Compound, Symmetry, Case, Functional, Remark, WF [eV], experiment
TiIrPt, "P6_3/mmc, No. 194", "(10-10) facet, 11.3 Å film", HSE06, -, 3.82, -
MgHf4N5, "I4/m, No. 87", "(001) facet, 8.9 Å film", r2SCAN+D3(BJ)-ATM, -, 1.72, -
La3Pt3P2, -, "(001) slab, about 8 Å thick (on the ordered crystal's own axes), with Ag for the outermost Pt", rMS-RPBEl, -, 3.29, -
Ca2IrZn6, "P-3m1, No. 164", "(0001) facet, 17.9 Å film", vdW-DF-C09, -, 3.54, -
rock salt InAs, -, "(110) facet, 16.0 Å film", r2SCAN, -, 4.74, "InAs (F-43m): work function 4.9 eV (single crystal, (110) face, n-type)"
Ba3CuIn, "C2/m, No. 12", "(110) facet, 8.4 Å film", PBEsol, -, 2.18, -
Nb4SnC2P, "P-6m2, No. 187", "(11-20) facet, 8.1 Å film", r2SCAN, -, 4.01, -
ZrAuCu, -, "(100) slab, about 8 Å thick, with Ag for the outermost Au", WC, -, 3.53, -
AuCu5, -, "(10-10) slab, about 12 Å thick ({11-20} on the underlying hexagonal axes), with Ni for the outermost Cu", HSE06, doubtful, 4.28, -
LaPdAgSn2, "P4/nmm, No. 129", "(100) facet, 6.8 Å film", PBEsol, -, 3.95, -
Ti8C2N3, C2/m, "(110) surface, 5.1 Å film", r2SCAN, -, 3.47, -
SrRuFeGe2, "I-4m2, No. 119", "(100) facet, 4.1 Å film", r2SCAN, -, 3.75, -
Y2PdAuAl4, "Amm2, No. 38", "(010) facet, 6.5 Å film", PBEsol, -, 4.10, -
Ta3Al2C, P4132, "(001) surface, 5.3 Å film", r2SCAN+SOC, -, 3.92, -
Ca2LaAu2, "P4/mbm, No. 127", "(101) facet, 7.6 Å film", HISS, -, 2.92, -
PdCu3, -, "(100) slab, about 7 Å thick", PBEsol, -, 4.80, -
Pd8Cu, "I4/mmm, No. 139", "(110) facet, 11.5 Å film", r2SCAN, -, 5.07, -
Sc2Fe3Cu, "P6_3/mmc, No. 194", "(10-10) facet, 8.3 Å film", r2SCAN+rVV10, -, 3.46, -
Ca3Mg2Al7, "C2/m, No. 12", "(100) facet, 9.2 Å film", HSE03, -, 3.42, -
Sc2Pt2Ga, -, "(100) slab, about 8 Å thick (on the ordered crystal's own axes), with Sn for the outermost Ga", optPBE-vdW, -, 4.41, -
Hf5TaRu6, "Immm, No. 71", "(001) facet, 6.8 Å film", SG4, -, 4.31, -
LaPdBi2, -, "(101) slab, about 8 Å thick (on the ordered crystal's own axes)", r2SCAN, -, 4.18, -
Ti3Cu2, I4/mmm, "(110) surface, 4.3 Å film", BEEF-vdW, -, 4.40, -
Cu2P, "Fm-3m, No. 225", "(111) facet, 6.2 Å film", LDA, -, 5.42, -